| Compound | System | Functional | Remark | C 1s BE (vs. E_vac of the adsorbate-free surface, one-point calibration to experiment) [eV] |
|---|---|---|---|---|
| (101) face of alpha-cristobalite SiO2 carrying 4.9 hydroxyls per square nanometre as single silanols | C atom (in C2H5Zn; bonded to 2 H, C and Zn) of the adsorbed product of the step O-SiMe3* + ZnEt2 → O-ZnEt* + SiMe3Et (earlier: SiMe3(NMe2) binds at O-H and loses NMe2 as HNMe2), adsorbate coverage of 0.61 per nm² | r²SCAN ΔSCF on r²SCAN+rVV10 geometries | its lab check passed, but had no case like this; the product may have lower forms | 289.69 |